AlMe2(OiPr) adsorbed on β-Si3N4(0001) with 6.0 OH and 6.0 NH per nm², intact molecule, surface coverage 0.67 nm^-2; HSE06-D3//r2SCAN+rVV10 (remark: not checked against measurements; counts from the monomer, though the vapour can be largely dimers; the surface is metastable, as it has a lower form); Ead (negative values indicate attraction to the surface): -1.70 eV
SiH3(NMe2) adsorbed on bare cubic TaN(100), distorted, coverage 0.65 per nm², intact; RPA@PBEsol//r2SCAN+rVV10 (remark: not checked against measurements; the thin slab distorts; the surface is metastable, as it has a lower form); Ead (negative values indicate attraction to the surface): -1.94 eV
AlCl₃ + bare diamond(100)-(2×1) symmetric-dimer system, intact molecule, surface coverage 0.99 nm^-2; HSE06-D3//r2SCAN+rVV10 (remark: the same calculation in r2SCAN+rVV10 missed its lab check; partly dissociated, with a bond stretched by over 18%; counts from the monomer, though the vapour can be largely dimers); Ead (negative values indicate attraction to the surface): -2.45 eV
3-hexyne adsorbed on Si(100)-(2×1), with one Cl on each dimer atom, intact molecule, surface coverage 0.85 nm^-2; RPBE-D3//r2SCAN+rVV10 (remark: not checked against measurements; at best metastable, as a reacted form is lower in r2SCAN+rVV10); Ead (negative values indicate attraction to the surface): -0.39 eV
atomic I adsorbed on Si-terminated PtSi(011) (axes b < a < c) precovered with 6.3 Cl per nm², slab cell with a surface area of 1.58 nm²; rev-vdW-DF2 (remark: this method missed its lab check on clean surfaces; the surface itself rearranges); adsorption energy, with more negative values meaning stronger binding: -1.63 eV; change in E_ads with respect to the pristine surface (positive = less strongly bound): 1.10 eV
HBr adsorbed on Ge(100)-(2×1) with one OH and one H per dimer, all OH on the same side of the row, intact molecule, surface coverage 0.78 nm^-2; rev-vdW-DF2//r2SCAN+rVV10 (remark: not checked against measurements; at best metastable, as a reacted form is lower in r2SCAN+rVV10); Ead (negative values indicate attraction to the surface): -0.29 eV
SiH₃Br adspecies on the Si termination of TaSi₂(101̄2); r2SCAN+rVV10//rev-vdW-DF2 (remark: the same calculation in rev-vdW-DF2 missed its lab check); adsorption energy, with more negative values meaning stronger binding: -0.35 eV; formation energy relative to SiH₄(g), HBr(g) and H₂(g): -1.12 eV
Hf(MeCp)2Me(OMe) adsorbed on W(110), with half a layer of O in threefold hollows (2×1), coverage 0.59 per nm², intact; vdW-DF2 (remark: not checked against measurements; at best metastable, as a reacted form is lower in r2SCAN+rVV10); Ead (negative values indicate attraction to the surface): -0.82 eV
MoF₃ adspecies on the Si termination of Mo₅Si₃(110); r2SCAN+rVV10//rev-vdW-DF2 (remark: the same calculation in rev-vdW-DF2 missed its lab check); adsorption energy, with more negative values meaning stronger binding: -3.35 eV; formation energy relative to Mo(s), HF(g) and H₂(g): -2.21 eV
WOF4 adsorbed on Si-terminated tetragonal WSi2(112); r2SCAN+rVV10//rev-vdW-DF2 (remark: the same calculation in rev-vdW-DF2 missed its lab check); adsorption energy, with more negative values meaning stronger binding: -0.63 eV; formation energy ΔEf with respect to solid tungsten and gaseous HF, H₂O and H₂: -2.71 eV
N₂/α-quartz SiO₂(0001) (bare, Si–O–Si-terminated), intact molecule, surface coverage 0.70 nm^-2; r2SCAN+rVV10 (remark: not checked against measurements); Ead (negative values indicate attraction to the surface): -0.11 eV
Ti(CH₃)Cl₃ on (131)-oriented C54 TiSi₂ with a mixed Si/Ti terminating layer (crystal axes chosen so that a < b < c); RPBE//rev-vdW-DF2 (remark: the same calculation in rev-vdW-DF2 missed its lab check; some starts fell apart, so it may be short-lived); adsorption energy, with more negative values meaning stronger binding: -1.48 eV; formation energy ΔEf with respect to solid titanium and gaseous CH₄, HCl and H₂: -4.30 eV
H₂O₂ on Cl-terminated Si₀.₅Ge₀.₅(100)-(2×1), with one Cl per dimer atom, intact molecule, surface coverage 0.82 nm^-2; HSE06-D3//r2SCAN+rVV10 (remark: not checked against measurements; one random arrangement of the alloy; at best metastable, as a reacted form is lower in r2SCAN+rVV10); Ead (negative values indicate attraction to the surface): -0.23 eV
MoCp(CO)2(NO) adsorbed on Mo(110); rev-vdW-DF2 (remark: this method missed its lab check; some starts fell apart, so it may be short-lived); adsorption energy, with more negative values meaning stronger binding: -6.14 eV; formation energy (reference states: Mo(s), CH₄(g), H₂O(g), NH₃(g), H₂(g)): 5.64 eV
NbCl₅ adsorbed on the amorphous Al₂O₃ surface carrying 7.2 OH per square nanometre, intact molecule, surface coverage 0.90 nm^-2; RPBE-D3//r2SCAN+rVV10 (remark: not checked against measurements; one small patch, and a learned potential made the glass; the surface is metastable, as it has a lower form); Ead (negative values indicate attraction to the surface): -1.78 eV
Ru(EtCp)2 adsorbed on Ru(0001) precovered with 5.0 O per nm², slab cell with a surface area of 1.59 nm²; r2SCAN+rVV10//rev-vdW-DF2 (remark: the same calculation in rev-vdW-DF2 missed its lab check on clean surfaces); adsorption energy, with more negative values meaning stronger binding: -1.83 eV; change in E_ads with respect to the pristine surface (positive = less strongly bound): 0.00 eV
Cl adatom on freestanding monolayer MoS₂, 0.72/nm² coverage; HSE06-D3//r2SCAN+rVV10 (remark: not checked against measurements); Ead (negative values indicate attraction to the surface): -0.80 eV; adsorption energy referenced to half a gas-phase Cl₂ molecule: 0.51 eV
(benzene)(1,3-cyclohexadiene)ruthenium adsorbed on TiN(111), with a full layer of NH in the places of the next N, coverage 1.08 per nm², intact; rev-vdW-DF2 (remark: not checked against measurements; an idealized termination); Ead (negative values indicate attraction to the surface): -0.59 eV
MoOI4 adsorbed on Si-terminated Mo3Si(110); optB88-vdW//rev-vdW-DF2 (remark: the same calculation in rev-vdW-DF2 missed its lab check); adsorption energy, with more negative values meaning stronger binding: -4.24 eV; formation energy ΔEf with respect to solid molybdenum and gaseous HI, H₂O and H₂: -5.58 eV
CO2 adsorbed on bare AlN(10-10), coverage 1.08 per nm², intact; rev-vdW-DF2//r2SCAN+rVV10 (remark: not checked against measurements); Ead (negative values indicate attraction to the surface): -2.51 eV
Cl adatom on Ir(111) precovered with 5.8 I atoms per nm², slab cell with a surface area of 1.03 nm²; RPBE//rev-vdW-DF2 (remark: the same calculation in rev-vdW-DF2 missed its lab check on clean surfaces); adsorption energy, with more negative values meaning stronger binding: -2.36 eV; change in E_ads with respect to the pristine surface (positive = less strongly bound): 0.20 eV
CO2 adsorbed on Si-terminated IrSi(011) (axes b < a < c); optB88-vdW//rev-vdW-DF2 (remark: the same calculation in rev-vdW-DF2 missed its lab check); adsorption energy, with more negative values meaning stronger binding: -0.95 eV; formation energy relative to H₂O(g), CH₄(g) and H₂(g): 0.93 eV
Si3H8 adsorbed on Ni/Si-terminated NiSi(111) precovered with 2.6 Si per nm², 1.16 nm² cell; RPBE//rev-vdW-DF2 (remark: the same calculation in rev-vdW-DF2 missed its lab check on clean surfaces); adsorption energy, with more negative values meaning stronger binding: 0.28 eV
GaN(0001) with NH₂ on three of every four top Ga atoms and NH₃ on the fourth, with adsorbed SiH₄, intact molecule, surface coverage 0.95 nm^-2; RPA+rSE@PBEsol//r2SCAN+rVV10 (remark: not checked against measurements; the slab has an unscreened polarization field); Ead (negative values indicate attraction to the surface): -0.20 eV